monoclinic AgCa5 (C2/m, No. 12) by PBEsol+D3 → DOS within ~0.2 eV of EF 1.101 states/eV per atom
orthorhombic GaIn2P2Sb (Imm2, No. 44), (010) slab, film thickness 18.8 Å by mBEEF (remark: doubtful: it includes the strain energy of another functional's geometry) → surface energy σ 0.66 J/m²
trigonal NiHf6Se2 (P31m, No. 157), neutral Ni_i defect, cell size N_atoms = 27 by HSEsol → DOS within ~0.4 eV of EF 0.492 states/eV per atom
orthorhombic RuB2, (100) slab, film thickness 5.7 Å by HSE06 hybrid DFT → work function 5.16 eV
GaNb2C MAX phase (P63/mmc, No. 194), Fe_Ga defect, doped with 25% iron by rev-vdW-DF2 → DOS within ~0.4 eV of EF 0.459 states/eV per atom, spin polarization around the Fermi energy -2.85 %, cell spin magnetic moment 0.988 Bohr magnetons, largest single-site spin moment (m_max) 1.234 Bohr magnetons
Zr3PtN (Cmcm) by r2SCAN meta-GGA → lattice parameter a 3.362 Å, b lattice parameter 11.42 Å, unit cell dimension c 8.919 Å
rhombohedral GaIn2AgSc4 (R-3m, No. 166), (10-10) slab, film thickness 4.2 Å by PET-OMAD-S (machine-learned potential) → surface energy σ 1.25 J/m²
rhombohedral Al4CoIr2 (R-3m, No. 166), (0001) slab, film thickness 6.6 Å by r2SCAN+rVV10 → work function 4.49 eV
orthorhombic Cs2Te3 (Cmc21, No. 36), Ba_Cs defect (8-fold site), doped with 12.5% barium by r2SCAN meta-GGA → lattice parameter a 8.879 Å, b lattice parameter 11.78 Å, unit cell dimension c 8.649 Å, mean dopant–neighbour distance over the 8 closest atoms 3.716 Å, relative change in mean atomic volume -4.002 %
orthorhombic ordered W0.75Mo0.25N (Pmn21, No. 31) by HISS → DOS within ~0.4 eV of EF 0.414 states/eV per atom
Al3Sc2Ge2, (100)-oriented film, thickness: approx. 10 Å, indexing: ordered cell, substitution: Ga for outermost Al by DFT-LDA → DOS within ~0.2 eV of EF 0.544 states/eV per atom
Ga3Al2P2Sb3 (R3m), (11-20) surface, 4.1 Å film by r2SCAN meta-GGA → E_vac − E_CBM 3.64 eV